K₈O₄Br in C2/m, #12 was studied in r2SCAN+rVV10, where its net spin moment equals 0.08 Bohr magnetons per atom.

cesium gadolinium cadmium oxide (CsGdCdO₃) in Cmcm, #63 was studied in r2SCAN meta-GGA, where its net spin moment equals 0.00 Bohr magnetons per atom.

Within r2SCAN meta-GGA, manganese zirconium nitride (MnZr₂N₃) in Immm, #71 is found to have a net spin moment of 0.00 Bohr magnetons per atom.

Ni₅Pt₆Al intermetallic in C2/m, #12 was studied in r2SCAN meta-GGA, where its net spin moment equals 0.50 Bohr magnetons per atom.

Within r2SCAN+rVV10, Np₂OF₈ in Immm, #71 is found to have a net spin moment of 0.00 Bohr magnetons per atom.

Within r2SCAN meta-GGA, Hf₃Co₂Ru intermetallic in P4/mmm, #123 is found to have a net spin moment of 0.33 Bohr magnetons per atom.

MnTeS in P2/m was studied in r2SCAN+rVV10, where its net spin moment equals 1.05 Bohr magnetons per atom.

TiTaVIr intermetallic in F-43m, #216 was studied in r2SCAN meta-GGA, where its net spin moment equals 0.23 Bohr magnetons per atom.

C₁₂H₃₂Cl₂CuN₄O₈ in P-1, #2 was studied in r2SCAN+rVV10, where its net spin moment equals 0.02 Bohr magnetons per atom.

Nb₂Cr₃Mn intermetallic in R-3m, #166 was studied in r2SCAN meta-GGA, where its net spin moment equals 0.45 Bohr magnetons per atom.

La₄AuTeSe₂ in P2/m, #10 was studied in r2SCAN+rVV10, where its net spin moment equals 0.04 Bohr magnetons per atom.

Within r2SCAN meta-GGA, niobium iron germanide (Nb₂Fe₃Ge) in R-3m, #166 is found to have a net spin moment of 0.00 Bohr magnetons per atom.

UH₈C₁₄O₆ in C2/m, #12 was studied in r2SCAN+rVV10, where its net spin moment equals 0.00 Bohr magnetons per atom.

Within r2SCAN+U, strontium niobium vanadium oxide (Sr₂NbVO₆) in I4/m, #87 is found to have a net spin moment of 0.00 Bohr magnetons per atom.

Within r2SCAN+U, Mn3TiP6Te2O24 in R3 is found to have a net spin moment of 0.14 Bohr magnetons per atom.

La-123 (Ba₂LaCu₃O₇) was studied in r2SCAN meta-GGA, where its net spin moment equals 0.00 Bohr magnetons per atom.